GaN (gallium mononitride), point defect Nb_{Ga}, charge 0, spin 1, about C3v symmetry | DD-PBE0 on HSE06 geometries | net spin on all the Ga atoms: 0.18 electrons | net spin on all the N atoms: 0.33 electrons | net spin on all the Nb atoms: 1.49 electrons
GaP (gallium monophosphide), point defect Ga_{P}, charge 0, spin 1, about C3v symmetry | PBEsol on HSE06 geometries (remark: the ground state is unsure) | net spin on all the Ga atoms: 1.18 electrons | net spin on all the P atoms: 0.82 electrons
monoclinic gallium sesquioxide, N_{O}–Li_{Ga} pair, charge +2, spin 1/2, on the Ga site with 4 O at a mean 1.84 Å and the O site with 3 Ga at a mean 1.87 Å, about C1 symmetry | HSE06 | net spin on all the Ga atoms: 0.02 electrons | net spin on all the Li atoms: 0.02 electrons | net spin on all the N atoms: 0.56 electrons | net spin on all the O atoms: 0.40 electrons